Calculated properties

| compound | space group | system | method | result |
|---|---|---|---|---|
| rhombohedral HgMgO2 | R-3m, rhombohedral | H interstitial (H_i) | the study of a defect (r2SCAN+rVV10, against HSE06's band edges) | defect formation energy for a midgap Fermi level, minimized over the allowed atomic chemical potentials 0.89 eV |
| trigonal Cu3CsS2 | P-3m1, trigonal | H interstitial (H_i) | the study of a defect (r2SCAN+rVV10, against HSE06's band edges) | defect formation energy for a midgap Fermi level, minimized over the allowed atomic chemical potentials 1.56 eV; E_f(H_i⁺, EF = E_VBM) 1.03 eV |
| tetragonal Sr2Na5Sb3 | I4/mmm, tetragonal | H interstitial (H_i) | the study of a defect (r2SCAN, against HSE06's band edges) | defect formation energy for a midgap Fermi level, minimized over the allowed atomic chemical potentials 0.91 eV |
| rhombohedral Mg2Ca3Sb2Te2 | R-3m, rhombohedral | H interstitial (H_i) | the study of a defect (r2SCAN, against HSE06's band edges) | defect formation energy for a midgap Fermi level, minimized over the allowed atomic chemical potentials 1.89 eV; E_f(H_i⁺, EF = E_VBM) 1.25 eV |